Computed values

Q: What does r2SCAN, for its lowest face give for rhombohedral MnCo2Ga4 in R-3m?
A: The surface energy is 1.42 J m⁻² and the workfunction ϕ is 4.56 eV.

Q: What does r2SCAN, for its lowest face give for cubic AuZnGa in F-43m?
A: The surface energy is 0.79 J m⁻² and the workfunction ϕ is 4.29 eV.